compound  system  functional  remark  ¹⁷O isotropic hfcc [MHz]  ¹⁷O hyperfine principal value (smallest in magnitude) [MHz]  intermediate-magnitude principal value of the ¹⁷O hyperfine tensor [MHz]  largest-magnitude principal value of the ¹⁷O hyperfine tensor [MHz]
amorphous InGaZnO4 of low density (5.24 g/cm³)  O atom (neighbours Ga at 1.84 Å (which has 3 O), Zn at 1.99 Å (4 O), In at 2.06 Å (6 O); 3.07 Å from the defect) at an O vacancy holding one H (charge 0; as H on metal; the missing O was bonded to 1 Ga and 2 Zn; nearest metals Ga at 1.8 Å, Zn at 1.9 Å, Zn at 2.1 Å, Zn at 2.8 Å and Zn at 3.8 Å)  r2SCAN  not checked against measurements; a learned potential made the glass; it may ionize in a larger cell; this form is never the stable one in HSE06  -64.0  -45.0  -45.0  -102
amorphous 1:2:1 indium-gallium-zinc oxide  O atom (neighbours Zn at 1.92 Å (which has 4 O), In at 2.05 Å (5 O), In at 2.09 Å (5 O); 3.07 Å from the defect) at an O vacancy (charge +1; the missing O was bonded to 2 In, 1 Ga and 1 Zn; nearest metals Zn at 2.1 Å, In at 2.2 Å, In at 2.3 Å, Ga at 2.5 Å and In at 3.3 Å)  LAK on r2SCAN geometries  not checked against measurements; a learned potential made the glass; this form is never the stable one in HSE06  -39.2  -31.8  -32.2  -53.5
amorphous 1:3:6 indium-gallium-zinc oxide  O atom (neighbours Zn at 1.83 Å (which has 2 O), Zn at 1.92 Å (4 O), Zn at 2.00 Å (4 O), Zn at 2.48 Å (4 O); 4.19 Å from the defect) at an O vacancy holding one H (charge 0; as H on metal; the missing O was bonded to 2 Ga and 1 Zn; nearest metals Ga at 1.8 Å, Zn at 2.0 Å, Ga at 2.4 Å, Zn at 2.5 Å and Zn at 3.1 Å)  LAK on r2SCAN geometries  not checked against measurements; a learned potential made the glass; it may ionize in a larger cell; this form is never the stable one in HSE06  -56.7  -45.9  -46.2  -78.0
amorphous 2:1:1 indium-gallium-zinc oxide  O atom (neighbours Ga at 1.91 Å (which has 4 O), Zn at 1.99 Å (4 O), Zn at 2.09 Å (4 O), In at 2.24 Å (5 O); 2.89 Å from the defect) at an O vacancy (charge +1; the missing O was bonded to 2 In and 2 Zn; nearest metals Zn at 2.2 Å, In at 2.2 Å, In at 2.3 Å, Zn at 2.5 Å and Zn at 3.5 Å)  r2SCAN  not checked against measurements; a learned potential made the glass; it may ionize in a larger cell; this form is never the stable one in HSE06  -58.0  -51.7  -51.9  -70.3
amorphous 1:3:2 indium-gallium-zinc oxide  O atom (neighbours Ga at 1.83 Å (which has 3 O), Ga at 1.83 Å (4 O), In at 2.19 Å (5 O); 3.41 Å from the defect) at an O vacancy holding one H (charge 0; as H on metal; the missing O was bonded to 1 In and 2 Ga; nearest metals Ga at 1.6 Å, Ga at 1.9 Å, In at 2.5 Å, Zn at 3.3 Å and In at 3.5 Å)  HSE06 on r2SCAN geometries  not checked against measurements; a learned potential made the glass; it may ionize in a larger cell; this form is never the stable one in HSE06  -46.1  -35.6  -36.1  -66.5
amorphous In-Zn-O with In:Zn = 1:5  O atom (neighbours In at 2.18 Å (which has 6 O), Zn at 2.18 Å (4 O), Zn at 2.20 Å (5 O), In at 2.31 Å (5 O), In at 2.34 Å (6 O); H at 2.30 Å; 2.3 Å from the defect) at interstitial H (charge 0; as H on metal; nearest metals Zn at 1.7 Å, Zn at 2.2 Å, Zn at 2.6 Å, In at 2.6 Å and Zn at 2.6 Å)  LAK on r2SCAN geometries  a learned potential made the glass; this form is never the stable one in HSE06  -54.2  -32.1  -32.3  -98.3
amorphous Ga-Zn-O with Ga:Zn = 2:1  O atom (neighbours Ga at 1.84 Å (which has 4 O), Zn at 1.96 Å (4 O), Zn at 2.05 Å (4 O); 5.2 Å from the defect) at an O vacancy (charge +1; the missing O was bonded to 3 Ga; nearest metals Ga at 1.5 Å, Ga at 2.2 Å, Ga at 2.6 Å, Zn at 3.3 Å and Ga at 3.3 Å)  LAK on r2SCAN geometries  not checked against measurements; a learned potential made the glass; this form is never the stable one in HSE06  -70.8  -59.8  -60.0  -92.5
amorphous Ga2O3  O atom (neighbours Ga at 1.88 Å (which has 4 O), Ga at 1.91 Å (5 O), Ga at 2.01 Å (5 O); 2.56 Å from the defect) at an O vacancy (charge +1; the missing O was bonded to 3 Ga; nearest metals Ga at 1.7 Å, Ga at 2.0 Å, Ga at 2.8 Å, Ga at 3.1 Å and Ga at 3.4 Å)  r2SCAN  not checked against measurements; a learned potential made the glass; it may ionize in a larger cell; this form is never the stable one in HSE06  -202  -190  -191  -223
amorphous In-Ga-O with In:Ga = 1:2  O atom (neighbours Ga at 1.98 Å (which has 5 O), Ga at 2.03 Å (4 O), In at 2.23 Å (7 O), In at 2.27 Å (5 O); 2.59 Å from the defect) at an O vacancy (charge +1; the missing O was bonded to 3 Ga; nearest metals Ga at 1.8 Å, Ga at 2.0 Å, Ga at 2.2 Å, In at 3.3 Å and Ga at 3.4 Å)  r2SCAN  not checked against measurements; a learned potential made the glass; this form is never the stable one in HSE06  -59.7  -45.6  -45.8  -87.8
amorphous In-Ga-Zn oxide (In:Ga:Zn = 1:1:2)  O atom (neighbours Zn at 1.86 Å (which has 3 O), Zn at 2.06 Å (5 O), Zn at 2.08 Å (4 O), Zn at 2.18 Å (4 O); 3.28 Å from the defect) at an O vacancy (charge +1; the missing O was bonded to 2 In and 2 Zn; nearest metals Zn at 2.0 Å, In at 2.1 Å, In at 2.3 Å, Zn at 2.5 Å and In at 3.2 Å)  HSE06 on r2SCAN geometries  not checked against measurements; a learned potential made the glass; this form is never the stable one in HSE06  -24.8  -18.0  -18.4  -37.9
amorphous 3:1:2 indium-gallium-zinc oxide  O atom (neighbours Zn at 1.83 Å (which has 3 O), In at 2.07 Å (6 O), In at 2.08 Å (5 O); 2.52 Å from the defect) at an O vacancy holding two H (charge +1; as two H on metals; the missing O was bonded to 2 In, 1 Ga and 1 Zn; nearest metals In at 2.1 Å, In at 2.1 Å, Ga at 2.3 Å, Zn at 2.8 Å and Ga at 3.3 Å)  r2SCAN  a learned potential made the glass; this form is never the stable one in HSE06  -20.8  2.8  2.9  -68.2
amorphous Ga-Zn-O with Ga:Zn = 1:1  O atom (neighbours Ga at 1.90 Å (which has 4 O), Ga at 1.91 Å (3 O), Zn at 2.05 Å (4 O), Zn at 2.30 Å (5 O); 2.41 Å from the defect) at an O vacancy (charge +1; the missing O was bonded to 2 Ga and 1 Zn; nearest metals Ga at 1.6 Å, Ga at 1.8 Å, Zn at 2.5 Å, Ga at 3.0 Å and Zn at 3.3 Å)  LAK on r2SCAN geometries  not checked against measurements; a learned potential made the glass; this form is never the stable one in HSE06  -75.4  -65.6  -66.0  -94.5
amorphous In-Ga-Zn oxide (In:Ga:Zn = 5:1:6)  O atom (neighbours Ga at 1.81 Å (which has 3 O), Zn at 2.01 Å (5 O), Zn at 2.03 Å (4 O), Zn at 2.42 Å (5 O); 2.6 Å from the defect) at an O vacancy (charge +1; the missing O was bonded to 2 In and 1 Ga; nearest metals Ga at 1.6 Å, In at 2.0 Å, Zn at 3.2 Å, Zn at 3.3 Å and In at 3.3 Å)  LAK on r2SCAN geometries  not checked against measurements; a learned potential made the glass; this form is never the stable one in HSE06  -22.7  -11.0  -11.5  -45.7
amorphous In-Zn-O with In:Zn = 1:1  O atom (neighbours Zn at 1.93 Å (which has 4 O), Zn at 1.97 Å (4 O), In at 2.09 Å (5 O); 2.53 Å from the defect) at interstitial H (charge 0; as H on metal; nearest metals Zn at 1.7 Å, In at 2.2 Å, Zn at 2.3 Å, In at 2.6 Å and Zn at 2.9 Å)  HSE06 on r2SCAN geometries  a learned potential made the glass; the structure isn't a minimum in HSE06; this form is never the stable one in HSE06  -14.2  4.8  5.2  -52.6
amorphous In-Ga oxide (In:Ga = 1:5)  O atom (neighbours Ga at 1.78 Å (which has 3 O), Ga at 1.91 Å (4 O), Ga at 2.11 Å (5 O); 2.77 Å from the defect) at an O vacancy holding two H (charge +1; as H2; the missing O was bonded to 1 In and 2 Ga; nearest metals Ga at 1.9 Å, Ga at 2.2 Å, In at 2.4 Å, Ga at 3.3 Å and Ga at 3.6 Å)  r2SCAN  not checked against measurements; a learned potential made the glass; this form is never the stable one in HSE06  -17.0  -10.9  -11.0  -29.1
amorphous 3:2:1 indium-gallium-zinc oxide  O atom (neighbours Zn at 2.06 Å (which has 5 O), In at 2.12 Å (4 O), In at 2.19 Å (5 O), In at 2.26 Å (6 O); 2.67 Å from the defect) at an O vacancy (charge +1; the missing O was bonded to 3 In; nearest metals In at 2.1 Å, In at 2.2 Å, In at 2.3 Å, Ga at 3.0 Å and Ga at 3.4 Å)  r2SCAN  not checked against measurements; a learned potential made the glass; it may ionize in a larger cell; this form is never the stable one in HSE06  -50.6  -39.3  -39.5  -73.1